According to HISS, zirconium on the silicon site near the interface of o-Hf0.5Zr0.5O2(100) on a-SiO2 (site in the amorphous SiO2 film, 5.9 Å off interface 1, CN = 4 (O)) (remark: one site in one model; shallow levels aren't counted) has a stable charge across the gap of orthorhombic Hf0.5Zr0.5O2 of 0.00 e.